Calculated properties

clean wurtzite ZnO(10-10), ordered monolayer of the thiol C2H6S (R-SH → RS* + H*, R = ethyl, H* on a surface anion), surface density 4.47 molecules per nm², 3 in each cell
functional: rev-vdW-DF2
remark: not checked against measurements
average reaction energy per adsorbate (uncoated surface and gas as reference, negative = favourable): -1.88 eV
grafting energy per unit area from the vapour onto the ungrafted surface (negative = favourable): -8.4 eV/nm²

As2Se3 with an amorphous structure, reaction As-Se + NH3 → As-NH2 + H-Se of one molecule with one As-Se bond, one site selected for a low-lying transition state and product, d(As–Se) = 2.43 Å, ∠As–Se–As = 91°, attacked As with 3 Se neighbors, leaving Se with 2 As
functional: r²SCAN+rVV10
remark: a learned potential made the glass
zero-point vibrational energy correction for the pre-reactive complex with respect to the separated molecule and glass: 0.08 eV
ZPE correction to the TS energy (relative to the gas-phase molecule and the empty glass): -0.07 eV
ΔE_ZPE for the reaction (starting from the free gas and the empty glass): -0.03 eV

C2H2(ads) → CHC(ads) + H(ads) on Al-terminated Ni2Al3(10-11)
functional: harmonic transition-state theory on RPBE//rev-vdW-DF2
log10(kf/s⁻¹) at 200 °C: -2.7
log10(kf/s⁻¹) at 300 °C: 0.1
log10(kf/s⁻¹) at 400 °C: 2.1
log10 of the reverse rate constant in s⁻¹ at 300 °C, per site at unit coverages: 4.1
log10 of the reaction probability per gas-surface collision at 300 °C: 0.0

(100) surface of TiN, initially bare, with 16.8 oxygen atoms added per square nanometer, recoil ejection of O from the surface, O atom 3.24 Å below the topmost atom, with 2 O-Ti bonds to the surface, 10.56 eV recoil along the outward surface normal, 0.71 nm² cell, 0 K, single trajectory
functional: r²SCAN molecular dynamics
normal kinetic energy of the O atom at 4.87 fs: 9.20 eV
normal kinetic energy of the O atom at 10.35 fs: 6.43 eV
normal kinetic energy of the O atom at 15.91 fs: 4.14 eV
normal kinetic energy of the O atom at 24.33 fs: 2.56 eV
normal kinetic energy of the O atom at 34.95 fs: 1.62 eV
normal kinetic energy of the O atom at 47.65 fs: 1.20 eV

fluorinated monoclinic HfO2(001), with 7.6 bridging F per nm², after replacing 2.8 O per nm² by 2 F each, reaction O(surface) + 2 HF(g) → 2 F(surface) + H2O(g), 1.05 nm² cell
functional: RPBE//r²SCAN+rVV10
remark: not checked against measurements; a rebuilt layer, which a real surface needn't reach; the starting surface has a lower form
mean energy of reaction for building up this coverage from zero: -1.30 eV
mean ΔE_rxn from 1.9 nm⁻² up to this coverage: -1.22 eV

OH-terminated α-cristobalite SiO2(101) with 4.9 OH nm⁻² as single silanols, reaction O-Sc(C5H5)2* + H2O → O-Sc(C5H5)(OH)* + CpH (co-reactant's ligand exchange; following O-H* + ScCp3 → O-Sc(C5H5)2* + CpH; the grafted Sc is bonded to one O and one OH of the surface), simulation box cross-sectional area: 1.63 nm2
functional: transition-state theory on HSE06-D3(BJ)//r²SCAN+rVV10 with a ωB97M-V cluster correction
remark: r2SCAN+rVV10 missed its lab check on barriers; the products lie above the transition state
log10 of the pseudo-first-order rate constant (s⁻¹) for reaction of a free site with the gas at 1 Torr and 300 °C: 1.0
log10 of the pseudo-first-order rate constant (s⁻¹) for reaction of a free site with the gas at 1 Torr and 400 °C: 1.2
lg(k/s⁻¹) for passage over the barrier from the adsorbed state at 100 °C: -3.4
lg(k/s⁻¹) for passage over the barrier from the adsorbed state at 200 °C: -0.2
lg(k/s⁻¹) for passage over the barrier from the adsorbed state at 300 °C: 1.9
lg(k/s⁻¹) for passage over the barrier from the adsorbed state at 400 °C: 3.3

oxidation of the Si-C bond of the cluster SiF3-CH2SiH3, modelling SiC or SiCO, by aqueous CH₃COOOH, explicit solvation by 3 extra waters, 1 molar etchant, oxidation in more than one elementary step
functional: ωB97M-V/SMD//B3LYP-D4
remark: this method missed its lab check; the change with temperature is unreliable; probably too high, as this functional overestimates saddles with a long O-O bond
Gibbs free energy of activation ΔG‡ at 80 °C for the greatest climb from the reactants or any previously reached minimum: 139.5 kJ/mol
log₁₀(k_TST/s⁻¹) per bond (80 °C, [etchant] = 1 M): -7.8

In-Ga-Zn oxide (amorphous, 2:3:1 metal atomic ratio), O atom (bonded to 2 In and 2 Zn; 2.91 Å from the defect) at an O vacancy (charge 0; the missing O was bonded to 3 In; nearest metals In at 1.8 Å, In at 2.0 Å, In at 2.5 Å, Zn at 3.4 Å and Ga at 3.5 Å)
functional: r2SCAN meta-GGA
remark: not checked against measurements; a learned potential made the glass; with the core hole its sign may differ
O 1s BE shift (initial state only) vs. mean O BE of the defect-free film: -0.10 eV
initial-state O 1s core-level shift (CLS) from the same atom's binding energy in the pristine structure: 0.31 eV

clean Rh(111), N atom (bonded to 2 C and Hf) of intact adsorbed HfCp(NMe2)3, at a coverage of 1.01/nm²
functional: r²SCAN ΔSCF on r²SCAN+rVV10 geometries
remark: its lab check passed, but had no case like this; partly dissociated, with a bond stretched by over 18%; the hole is probably overscreened in this small cell; a charge-transfer final state, so the main line may lie higher
N 1s binding energy (referenced to the Fermi level, calibrated to one measured line): 398.09 eV

AlN in the flat-layer P6_3/mmc-type hexagonal structure (planarity imposed), with In on 8.33% and Lu on 8.33% of cation sites, zero pressure, one Al40In4Lu4N48 SQS
functional: r²SCAN+rVV10
remark: not checked against measurements
relative energy (wurtzite phase = 0): 252.8 meV per formula unit

polar orthorhombic (Pca21) HfO2 with Si on 3.12% of the cation sites and Ti on 3.12% of the cation sites, stress-free, one quasi-random Hf30SiTiO64 cell, lowest unconstrained path found for polarization reversal in 32 formula units
functional: HSE06 on r²SCAN+rVV10 geometries
remark: not checked against measurements
transition-state energy for polarization switching, relative to the initial polar state: 26.7 meV per formula unit

elementary step CH3OH* → CH3* + OH* on Ru(0001) at an O precoverage of 11.8 nm⁻², slab area 1.02 × 10⁻¹⁴ cm² per cell
functional: rev-vdW-DF2
remark: not checked against measurements
reaction energy relative to isolated adsorbed species, without coadsorbate interactions: 0.44 eV

bare GaSb(110) surface, reaction GeH4(g) → GeH3* + H* (dissociative adsorption; GeH3 goes to the Ga atom and H to the Sb atom) at two bonded surface atoms (bare Ga and bare Sb), slab model with a 1.58 nm² lateral cell
functional: r²SCAN+rVV10
d(Ge–Ga) at the TS (bond formed): 2.61 Å
d(H–Sb) at the TS (bond formed): 2.09 Å
transition-state interatomic distance of the Ge–H bond broken in the reaction: 1.99 Å
lower-bound estimate of the transition structure's imaginary frequency: 607 cm-1

solid Au(CNtBu)(CF3) (CF3 has SMILES F[C-](F)F), molecular crystal, SG P21/c, 8 f.u./primitive cell, disordered structure treated as ordered
functional: rev-vdW-DF2
remark: this method missed its lab check on differences between like compounds
zero-point energy contribution to the sublimation enthalpy: -2.1 kJ/mol

otherwise H-saturated Si(110) surface, band of the symmetric Si-H stretch of SiH3 bonded to Ge (one mode per cell) at the reacting site after the step Si2H6(g) → SiH3* + SiH3* (at two bonded surface atoms (bare Si and bare Ge)), computational cell 1.3 nm² in area
functional: rev-vdW-DF2
remark: the product may have lower forms
d_avg of the bonds involved in the stretching mode: 1.497 Å

WCl5 adsorbed on bare hexagonal La2O3(0001), not dissociated, surface concentration 0.83E14 cm-2
functional: r²SCAN+rVV10
E_def(surface): 1.74 eV
adsorbate contribution to the deformation energy: 1.31 eV
interaction energy (E_int) of the distorted fragments, adsorbate and surface: -6.82 eV
nonlocal dispersion contribution to the adsorption energy: -0.62 eV
change in zero-point vibrational energy on adsorption: 0.02 eV
maximum adsorbate vibrational wavenumber (harmonic approximation): 380 cm-1